[r2SCAN] Cu2MnSiSe4 in Pmn21, Co substituting for Cu, 1 in 8: total spin magnetic moment of the cell = 22 μ_B, maximum site-projected spin moment = 4.408 μ_B